single Cu atom on free-standing monolayer 1H-WSe₂ with one Se of the top layer substituted by O (deposited from above, final relaxed position, 81 atoms in the periodic sheet) was studied in HSE06+rVV10 on r2SCAN+rVV10 geometries, where its energy of the highest occupied state referenced to the atom-side vacuum level equals -4.11 eV and its lowest unoccupied molecular orbital (LUMO) energy with respect to the vacuum on the atom's side of the sheet equals -3.60 eV.
lone Pd atom on a substrate-free h-BN monolayer having a divacancy (adatom binding site, substrate supercell of 70 atoms) was studied in r2SCAN+rVV10, where its energy of the highest occupied state referenced to the atom-side vacuum level equals -5.44 eV and its lowest unoccupied molecular orbital (LUMO) energy with respect to the vacuum on the atom's side of the sheet equals -4.32 eV.